First-principles data

Q: What does r2SCAN+U give for La3Cr4AmO12 (Pm)?
A: The Am atomic magnetic moment μ(Am) is 5.47 μ_B.

Q: What does r²SCAN give for orthorhombic Fe₃Co (Pmma, #51)?
A: The Co atomic magnetic moment μ(Co) is 1.98 μ_B.